Calculated properties

At the PBE level, a (100)-oriented surface of LaCu₂Si₂ in I4/mmm (4.2 Å thick layer) shows a DOS near EF (about ±0.2 eV) of 0.413 states/eV per atom.
According to r²SCAN+rVV10, a (112̄0)-oriented surface of InCu₂Sb in P6̄m2 (10.5 Å thick layer) has a DOS near EF (about ±0.2 eV) of 0.403 states/eV per atom.
At the WC level, a thin (110)-oriented layer of InLiO (around 9 Å in thickness, indices relative to the ordered structure's axes) shows a DOS near EF (about ±0.2 eV) of 0.163 states/eV per atom.
According to LDA, a 2D sheet of ordered Hf₀.₅Zr₀.₅SeTe in Cm (layer number N = 1) has a DOS near EF (about ±0.2 eV) of 0.222 states/eV per atom.
According to LDA, a 2D sheet of BVCGe in R3m (4-layer) has a DOS near EF (about ±0.2 eV) of 0.533 states/eV per atom.
According to PBEsol, a (100)-oriented surface of indium monobismuthide in P4/nmm (14.7 Å thick layer) (remark: doubtful) has a DOS near EF (about ±0.2 eV) of 0.475 states/eV per atom.
At the PBEsol level, PtAgCuZn in Pmm2 shows a DOS near EF (about ±0.2 eV) of 0.297 states/eV per atom, a mean Fermi speed of 8.515 10⁵ m/s, a G_VRH of 37.32 GPa, an E_VRH of 104.0 GPa, a ν_VRH of 0.393 and a vL (polycrystal) of 4.093 km/s.
According to PBE, MgAl in P2/m has a DOS near EF (about ±0.2 eV) of 0.447 states/eV per atom.